| Formula | Space group | System | Method | Remark | Result |
|---|---|---|---|---|---|
| Al diffusion along the coincidence interface of Ru(0001) with O-terminated α-quartz SiO2(0001) | - | 13:4 supercell match, relative rotation 13.9°, with the strain (-0.9% and -0.9%) applied to SiO2 | RPBE | the same calculation in r2SCAN missed its lab check; an idealized interface | energy of substitutional Al relative to the lowest-energy Al configuration there 0.93 eV; excess energy of interstitial or interstitialcy Al over the most favorable Al state there 0.00 eV |
| gaseous Hf(NHtBu)(OMe)3 | - | name: (tert-butylamido)trimethoxohafnium | ωB97X-D3(BJ) | - | Hirshfeld charge on Hf 0.81 e; Hirshfeld group charge of t-BuNH -0.15 e; algebraically smallest sum of Hirshfeld atomic charges over one CH₃O ligand -0.23 e; highest Hirshfeld charge on a methoxy ligand -0.21 e |
| bcc W Σ9 (114)[1-10] symmetrical tilt grain boundary containing F | - | interstitial segregant, 2.35 atoms/nm² of boundary | PBEsol+SOC + Landauer transport | the same calculation in r2SCAN missed its lab check on pure metals' clean boundaries; the functionals differ widely on the added resistance; may not be converged | ΔγGB (specific resistance change from the clean GB) 0.23 fΩ m²; area-normalized resistance 1.83 fΩ m²; electron reflection coefficient R (mean) 59.6 %; Landauer G/A 0.3260 ×10¹⁵ S/m² |
| RhCl(PF3)2* → Rh(PF3)2* + Cl* on Rh(111) precovered with 5.1 C2H5/nm² | - | slab cell with a surface area of 1.57 nm² | harmonic transition-state theory on optB88-vdW//rev-vdW-DF2 | the same calculation in rev-vdW-DF2 missed its lab check on clean surfaces' barriers; the barrier may be too high, as the path starts above the reactants' lowest state; no saddle was found on the path; may be too fast, as any rise to the separated fragments isn't counted | log10 of the forward rate constant in s⁻¹ at 200 °C 10.0; log10 of the forward rate constant in s⁻¹ at 300 °C 10.7; log10 of the forward rate constant in s⁻¹ at 400 °C 11.1; log₁₀ of the reaction probability per gas-surface collision at 300 °C, without blocking by the layer 0.0 |
| OH-terminated α-cristobalite SiO2(101) with 4.9 single Si-OH groups per nm² | - | those unreacted O-H bonds that were held in place (3 per cell) around the step O-HfCl3* + N2H4 → O-HfCl2(NHNH2)* + HCl (earlier: HfCl4 binds at O-H and loses Cl as HCl), 1.6 nm² per periodic cell | finite-field PBEsol | not checked against measurements; another conformer than in r2SCAN+rVV10; each bond is taken as a local mode | total IR absorption intensity of these bonds' stretches in the step's initial state (E-field along the surface normal) 30 km/mol |
| GaSb | F-43m | recoiling Sb atom, bonded to 4 Ga, 144-atom cell at 0 K, kicked along [0.75 0.4 1], 54° from pointing at a bonded neighbour, on a line that passes 1.4 Å from the Sb atom 4.1 Å ahead, one trajectory after a recoil of 13.1 eV | r²SCAN molecular dynamics | - | distance of the primary knock-on atom (PKA) from its initial position at 76.83 fs 2.76 Å; distance of the primary knock-on atom (PKA) from its initial position at 114.31 fs 3.35 Å; distance of the primary knock-on atom (PKA) from its initial position at 172.57 fs 3.93 Å; distance of the primary knock-on atom (PKA) from its initial position at 255.07 fs 4.30 Å; distance of the primary knock-on atom (PKA) from its initial position at 386.69 fs 4.08 Å; distance of the primary knock-on atom (PKA) from its initial position at 574.19 fs 4.83 Å |
| amorphous In-Ga-Zn oxide (In:Ga:Zn = 1:4:1) | - | Ga atom (bonded to 4 O; 3.24 Å from the defect) at an O vacancy holding two H (charge +2; as one H on metal and a hydroxyl; the missing O was bonded to 3 Ga and 1 Zn; nearest metals Ga at 1.8 Å, Ga at 2.0 Å, Ga at 2.4 Å, Zn at 2.7 Å and Ga at 3.5 Å) | r2SCAN meta-GGA | not checked against measurements; a learned potential made the glass; without the cell's charged background, about 0.2 eV higher per unit of positive charge; with the core hole its sign may differ | initial-state Ga 1s core-level binding energy shift relative to the Ga average in the defect-free film -0.62 eV; ΔEB(Ga 1s, initial state) with respect to the same site in the defect-free cell -0.11 eV |
| In-Zn-O in the amorphous phase (In:Zn at. ratio 1:2) | - | In atom (bonded to 6 O; 3.20 Å from the defect) at interstitial H (charge -1; as H on metal; nearest metals In at 1.9 Å, Zn at 2.0 Å, In at 2.2 Å, In at 3.2 Å and In at 3.2 Å) | r2SCAN meta-GGA | such values missed their lab check, which had only other elements; a learned potential made the glass; usually not the lowest form at this charge; the sign means little, as η is near 1 | ¹¹⁵In quadrupolar coupling constant C_Q 201 MHz; quadrupolar asymmetry parameter ηQ 0.91 |
| Li on Ni's site in amorphous Ni50Ta50 | - | mean over sites | r2SCAN meta-GGA | this method missed its lab check; a learned potential made the glass; some hops end in hardly any well; only 2 sites gave a value; sites were chosen for an easy hop of the host's atom | relative activation energy for vacancy hopping vs Ni (barrier difference less binding) -0.14 eV |
| reconstructed, unterminated β-Ga2O3(010) slab | - | recoil ejection of O from the surface, recoil of the topmost O atom (2 O-Ga bonds to the surface) at 25° to the outward normal, random open azimuth, 1.37 nm² supercell at 0 K | HSE06 on r²SCAN geometries | not checked against measurements | energy to remove a neutral O atom to infinity without relaxation 6.22 eV |
| Mg-doped antipolar orthorhombic Pbca ZrO2 with 6.25% Mg on the cation sites and 3.12% charge-compensating O vacancies on the O sites | - | coherent with the (001) plane of the polar phase at 0% biaxial strain, in its own most stable orientation, one SQS supercell (Zr30Mg2O62) | HSE06 on r²SCAN+rVV10 geometries | not checked against measurements; the polar phase is strongly distorted | HOMO energy relative to the polar Pca2_1 film, anion-aligned -0.13 eV; E_CBM − E_CBM(polar Pca21 film), aligned at the anions -0.28 eV |
| the reaction HCHO* → HCO* + H* on Ru(0001) precovered with 2.9 CH2CHCH2 per nm² | - | 1.02 nm² cell | RPBE//rev-vdW-DF2 | not checked against measurements; an adsorbed state may be short-lived | reaction energy at infinite separation of the adsorbed species -0.24 eV |
| orthorhombic Sb2Se3 | Pnma | K on Sb's site, on the 4c site with 6 Se neighbours at a mean 2.95 Å, with the pure elements as reservoirs | HSE06 hybrid DFT | not checked against measurements | formation energy ΔEf with the Fermi level at the center of the bandgap -1.29 eV; equilibrium charge state for a mid-gap Fermi level -2 e; formation energy at the VBM for charge state 0 -0.76 eV; formation energy at the VBM for charge state -2 0.15 eV |
| gaseous AlMe2(dmae) | - | name: (2-dimethylaminoethoxo)dimethylaluminium | binary-encounter-Bethe (BEB) theory on G0W0 levels//ωB97X-D3(BJ) | not checked against measurements | Maxwellian-averaged ionization rate coefficient at an electron temperature of 2 eV 5.8e-16 m³/s; Maxwellian-averaged ionization rate coefficient at an electron temperature of 3 eV 4.8e-15 m³/s; Maxwellian-averaged ionization rate coefficient at an electron temperature of 5 eV 3.2e-14 m³/s; Maxwellian-averaged ionization rate coefficient at an electron temperature of 10 eV 1.7e-13 m³/s |
| m-zirconia | - | lanthanum-silicon pair (La_Zr–Si_Zr), charge state -1 | r2SCAN meta-GGA | such values missed their lab check, which had only other elements | initial-state Zr 3d core-level binding energy shift relative to the pristine crystal for an atom 3.8 Å from the defect center -0.55 eV; initial-state Zr 3d core-level binding energy shift relative to the pristine crystal for an atom 4.5 Å from the defect center -0.23 eV; initial-state Zr 3d core-level binding energy shift relative to the pristine crystal for an atom 4.8 Å from the defect center -0.54 eV |
| a-In–Ga–Zn–O with cation ratio In:Ga:Zn = 1:3:6 | - | O vacancy holding one H (charge 0; as H on metal; the missing O was bonded to 1 Ga and 3 Zn; nearest metals Ga at 1.8 Å, Zn at 1.9 Å, Zn at 2.4 Å, Zn at 2.7 Å and Ga at 2.9 Å) | HSE06 hybrid DFT | not checked against measurements; a learned potential made the glass; it may ionize in a larger cell | energy with respect to the mean of the two adjacent charge states (positive means this state is never stable) 1.41 eV |
| WOCl4 + GeH4 → WH(O)Cl3 + GeH3Cl (gas-phase ligand exchange) | - | - | CCSD(T)//ωB97X-D3(BJ) | not checked against measurements | ΔH of reaction at 298 K 12.4 kJ/mol |
| InN | P63mc | wurtzite structure, in shear on (10-10) along [-12-10], other stresses relaxed | r2SCAN meta-GGA | - | strain along the plane normal under 21% shear 2.3 %; strain along the plane normal under 24.5% shear 2.8 %; strain along the plane normal under 26.2% shear 3.0 %; strain along the plane normal under 28% shear 3.2 % |
| pristine surface of amorphous Al2O3 | - | C atom (in C2H5O; bonded to 3 H and C) of reacted EtOH (split into C2H5O (on Al) and H (on O)), θ = 0.90 nm⁻² | r²SCAN+rVV10 | one small patch, and a learned potential made the glass; other products may be lower | d(C–H) 1.09 Å; d_C-C 1.51 Å; z coordinate relative to the highest non-hydrogen atom of the slab without adsorbate 2.0 Å |
| H2O2* → OOH* + H* on Ir(111) precovered with 7.8 CO/nm² | - | slab cell with a surface area of 1.03 nm² | harmonic transition-state theory on r²SCAN+rVV10//rev-vdW-DF2 | the same calculation in rev-vdW-DF2 missed its lab check on clean surfaces' barriers; the layer rearranges into a higher form than its reference, and a lower one may exist; an adsorbed state may be short-lived | log10 of the backward rate constant in site⁻¹ s⁻¹ at 300 °C and unit coverages 9.1 |
| near-interfacial In vacancy in the Al2O3/In0.5Ga0.5As(001) heterostructure (As-terminated substrate) | - | 8.4 Å deep in In0.5Ga0.5As at the lower interface 2, As-terminated In0.5Ga0.5As(001)/Al2O3, 4 As neighbours | HISS | one site in one model; a broken-symmetry spin state; the same calculation in HSE06 missed its lab check | effective U for charge state -2 0.26 eV |
| In-Ga-O in the amorphous phase (In:Ga at. ratio 1:2) | - | O atom (bonded to 1 In and 2 Ga; 3.71 Å from the defect) at an O vacancy holding one H (charge -1; as H on metal; the missing O was bonded to 1 In and 3 Ga; nearest metals Ga at 1.7 Å, Ga at 1.9 Å, Ga at 2.2 Å, In at 2.5 Å and Ga at 3.4 Å) | r2SCAN meta-GGA | not checked against measurements; a learned potential made the glass; it may ionize in a larger cell; metals trap two of the electrons, and in HSE06 such forms are almost never as stable as charge +1; without the cell's charged background, about 0.2 eV higher per unit of positive charge; with the core hole its sign may differ | initial-state O 1s core-level binding energy shift relative to the O average in the defect-free film 0.06 eV; ΔEB(O 1s, initial state) with respect to the same site in the defect-free cell 0.09 eV |
| bixbyite yttrium oxide | - | hydrogen-hydrogen pair (H_i–H_i), charge 0, C1 symmetry, local vibrational mode: the 3rd highest of 6 | r2SCAN meta-GGA | the structure may be metastable in r2SCAN | harmonic wavenumber 1140 cm⁻¹; harmonic wavenumber with deuterium substituted for both of the defect's hydrogen atoms 818 cm⁻¹ |
| gas-phase dissociative ionization e⁻ + TaCl3(OiPr)2 → TaCl2(OiPr)2 + Cl⁺ + 2 e⁻ | - | - | r²SCAN-D4//ωB97X-D3(BJ) | not checked against measurements | Eth (thermochemical, 0 K) 17.35 eV |